K2FeC4O4 (Fddd, #70) by r2SCAN => mean phonon frequency (K) 106 cm-1, mean phonon frequency (Fe) 361 cm-1, mean phonon frequency (C) 738 cm-1, mean phonon frequency (O) 435 cm-1
calcium magnesium silicide (CaMgSi) (Pnma, #62), at 600 K by r2SCAN => cubic forces at classical thermal displacements percent of harmonic 25, four phonon percent of heat carrying phonons scattering 12, tunnelling percent of conductivity 11